crystal & system & method & remark & initial-state energy (molecule next to the bond) referenced to the free gas and the bare glass [eV] \\
\hline
SiN:H (Si-rich, amorphous, H content 13 at.%, model Si52N56H16) & reaction Si-N + NH3 → Si-NH2 + H-N of one molecule with one Si-N bond, at one 1.75 Å bond picked for a low transition state, with the attacked Si bonded to 3 N and 1 Si, and the leaving N to 1 H and 2 Si at angles of 109° and 123° to the bond & r2SCAN on r2SCAN+rVV10 geometries & not checked against measurements; the glass is a bond-switching model & -0.67 \\